Simulation summary

We ran PBEsol on orthorhombic IrCu2NiAl4 (Pmm2, no. 25) and found that its density of states within about 0.2 eV of the Fermi level is 0.311 states/eV per atom.

We ran LDA on hexagonal AuHg (P6_3/mmc, no. 194) and found that its density of states within about 0.2 eV of the Fermi level is 0.242 states/eV per atom and its mean Fermi velocity is 11.62 10⁵ m/s.

We ran rVV10 on hexagonal TaSnSe4 (P-6m2, no. 187) and found that its density of states within about 0.2 eV of the Fermi level is 0.609 states/eV per atom.

When monoclinic NiSbTe4 (P2/m, no. 10) is calculated with LDA, the density of states within about 0.2 eV of the Fermi level is 0.592 states/eV per atom, the shear modulus (Hill average) is 18.55 GPa and the Young's modulus (Hill average) is 50.16 GPa.

When TiW2TaSi4 (Pmm2) is calculated with LDA, the density of states within about 0.2 eV of the Fermi level is 0.406 states/eV per atom.

We ran LDA (VWN) on rhombohedral Y3AsSe3 (R3m, no. 160) and found that its density of states within about 0.2 eV of the Fermi level is 0.840 states/eV per atom.

We ran r²SCAN on orthorhombic RhCu3 (Cmmm, no. 65) (+0.75% biaxial strain in the (001) plane) and found that its density of states within about 0.2 eV of the Fermi level is 0.694 states/eV per atom and its mean Fermi velocity is 4.042 10⁵ m/s.

When AgLi3 (P63/mmc) is calculated with PBE (remark: doubtful), the density of states within about 0.2 eV of the Fermi level is 0.388 states/eV per atom.

We ran PBEsol on Y3Sc3FeSb2 (Amm2) and found that its density of states within about 0.2 eV of the Fermi level is 1.026 states/eV per atom.

We ran PBEsol on monoclinic Al2Cu (C2/m, no. 12) (+1% biaxial strain in the (001) plane, other dimensions held) and found that its density of states within about 0.2 eV of the Fermi level is 0.278 states/eV per atom.

When hexagonal Ti4CoAlN2 (P-6m2, no. 187) (+3% uniaxial strain along [0001]) is calculated with r²SCAN, the density of states within about 0.2 eV of the Fermi level is 0.752 states/eV per atom, the energy relative to the unstrained cell is 9.613 meV/atom and the uniaxial stress, positive in tension is 8.476 GPa.

We ran LDA on hexagonal WAsBr (P-6m2, no. 187) (at 4 GPa) and found that its density of states within about 0.2 eV of the Fermi level is 0.736 states/eV per atom.